First-principles data

formula	symmetry	system	method	remark	formation energy [eV]
Ag7Cu3	R-3m	neutral Va_Cu defect (12-fold site), Cu-rich limit, 40-atom supercell	PET-OMAD-S (machine-learned potential)	-	1.00
CsAuTeSe2	C2/c	neutral Au-on-Te antisite, 30-atom cell, from the pure elements	LDA	doubtful: it includes the strain energy of another functional's geometry	0.66
CuMn3S8Sn2	R3m	neutral Cu_S defect (4-fold site), pure-element reservoirs, 28-atom supercell	MACE-MPA-0 (machine-learned potential)	doubtful: it relaxed to a cell whose proportions differ from the given one's by over 8%	2.54
CaLaAuCu	F-43m	neutral La-on-Au antisite, 32-atom cell, from the pure elements	HSE06	doubtful: it includes the strain energy of another functional's geometry	3.37
AlMoNTi	P-3m1	neutral Ti_Mo defect, pure-element reservoirs, 32-atom supercell	HSE06	doubtful: it includes the strain energy of another functional's geometry	-2.66
PS3Se4Y8	R-3m	neutral Va_S defect, pure-element reservoirs, 32-atom supercell	HSE06	doubtful: it includes the strain energy of another functional's geometry	4.63
MnV4W3	P4/mmm	neutral antisite vanadium on the manganese sublattice, pure-element reservoirs, 32-atom supercell	r²SCAN+rVV10	-	0.08
CrPt5P	P4/mmm	neutral Cr vacancy, 28-atom cell, from the pure elements	r²SCAN	-	1.93
As3Ga8P2Sb3	P3m1	neutral Sb_As defect (site 2 of 3), pure-element reservoirs, 48-atom supercell	TM	doubtful: it includes the strain energy of another functional's geometry	0.39
AgAl4Ti5	P4/mmm	neutral Va_Al defect (site 1 of 2), pure-element reservoirs, 40-atom supercell	MACE-MPA-0 (machine-learned potential)	-	2.77
HfN5Ti2Zr2	I4mm	neutral Ti_Zr defect (site 2 of 2), pure-element reservoirs, 50-atom supercell	PBEsol	-	0.03
O4WY	Cmmm	neutral Va_O defect (3-fold site), pure-element reservoirs, 24-atom supercell	PBEsol	-	5.85
Ca5Mg	P-6m2	neutral Va_Ca defect (site 2 of 3), Mg-rich limit, 24-atom supercell	HSE06	doubtful: it includes the strain energy of another functional's geometry	0.61
O9Pb3Sn2Ti	P3m1	neutral Va_Pb defect (site 1 of 3), pure-element reservoirs, 30-atom supercell	HSE06	doubtful: it includes the strain energy of another functional's geometry	6.14
Ni9Sb2Si	P4/mmm	neutral Va_Si defect, pure-element reservoirs, 48-atom supercell	SG4	doubtful: it includes the strain energy of another functional's geometry	3.46
V2NbTa2C5	R-3m	neutral V-on-Ta antisite, 40-atom cell, from the pure elements	r²SCAN	-	0.27